Formula & Symmetry & Functional & Volume [Å³/atom] \\
\hline
CoFe2Ni & Pmm2 & MACE-MPA-0 (machine-learned potential) & 11.5 \\